First-principles data

| crystal | space group | system | method | remark | result |
|---|---|---|---|---|---|
| CuHgSeBr | Pmma | Se vacancy, in equilibrium with the phases into which the crystal would decompose | r2SCAN+rVV10 with HSE06 band edges | further charges may be stable | formation energy with the Fermi level at midgap 0.96 eV |
| MnAlGa (Ga content 75%) | P4/mmm | configurationally random alloy | r2SCAN | - | mixing energy -1.5 meV atom⁻¹; regular-solution coefficient of the mixing energy -0.016 eV per shared site; net spin moment m$_{s}$ 0.00 μB/atom; crystal density 6.73 g/cc; unit-cell volume increase over the Vegard value 0.0 % |
| Si2Te3S | Cm | (20-1) surface, ending in Te over Te and 2 Si, from the bulk band edges | r2SCAN+rVV10 | - | IP 5.15 eV |
| La$_{3}$BO$_{3}$N$_{2}$ | Pnma | C atom occupying an O lattice site (C$_{O}$), 4c lattice site at (0.4, 0.25, 0.42) in reduced coordinates | r2SCAN with HSE06 band edges | - | zero-phonon transition energy for hole capture by the q = 0 defect 1.34 eV; relaxation energy E$_{rel}$ (hole capture, initial charge 0) 0.88 eV; average vibrational quantum for hole capture by a center of charge 0 57 meV; S (Huang–Rhys, lower bound) for h⁺ capture at q = 0 15.5; classical hole capture barrier (q = 0) 0.06 eV |